First-principles data

| crystal | symmetry | case | method | remark | result | experiment |
|---|---|---|---|---|---|---|
| monoclinic Ni9Sr4O17 | C2 | - | r²SCAN | - | largest local spin magnetic moment μ_spin 1.860 μB | - |
| tetragonal Ir4EuC4 | P4_2/nmc | - | PBE+U | - | largest local spin magnetic moment μ_spin 6.720 μB | - |
| hexagonal Mn4ScO8 | P6_3mc | - | PBE+U | - | largest local spin magnetic moment μ_spin 4.510 μB | - |
| trigonal ordered Cd0.5Hg0.5MnS2 | P3m1 | - | r²SCAN | not the ground state | largest local spin magnetic moment μ_spin 4.309 μB | - |
| orthorhombic FeMgO2 | Pmmm | +1% biaxial strain in the (001) plane, other dimensions held | GGA-PBE | - | largest local spin magnetic moment μ_spin 3.280 μB; E(ε) − E(0) 2.093 meV per atom; average in-plane normal stress (+ tensile, − compressive) 3.404 GPa | - |
| 9R-BaMnO3 | R-3m | - | r²SCAN | not the ground state | largest local spin magnetic moment μ_spin 2.762 μB | BaMnO3 (hexagonal, P63/mmc): ordered moment = 3 μB (for Mn, 1.8 K) |
| tetragonal Gd2Ge3N4O3 | P-42_1m | - | PBE+U | - | largest local spin magnetic moment μ_spin 6.850 μB | - |
| cubic iron palladium | Pm-3m | - | GGA-PBEsol | not the ground state | largest local spin magnetic moment μ_spin 3.050 μB | FePd (CuAu (L1_0) type, ordered, P4/mmm): ordered moment = 2.9 μB (for Fe, extrapolated to 0 K, neutron diffraction and magnetization) |
| orthorhombic NiCoY6 | Pmc2_1 | - | GGA-PBE | - | largest local spin magnetic moment μ_spin 0.000 μB | - |
| rhombohedral VTiO3 | R-3 | +2% biaxial strain in the (0001) plane | rSCAN | not the ground state | largest local spin magnetic moment μ_spin 2.118 μB | - |
| Pt2FeVO6 | C2/c | - | PBE+U | - | largest local spin magnetic moment μ_spin 4.210 μB | - |
| monoclinic TaNb2TiO8 | Pm | +3.6% biaxial strain in the (010) plane, other dimensions held | GGA-PBE | doubtful | largest local spin magnetic moment μ_spin 0.000 μB; E(ε) − E(0) 31.80 meV per atom | - |